Simulation summary

crystal & symmetry & case & method & work function [eV] \\
\hline
(10$\bar{1}$1)-oriented AlB2-type magnesium diboride surface & P6/mmm, #191 & 6.3 Å film & rMS-RPBEl & 3.51 \\
(010)-oriented orthorhombic MoRhP surface & Pnma, #62 & 7.8 Å film & r²SCAN+rVV10 & 4.81 \\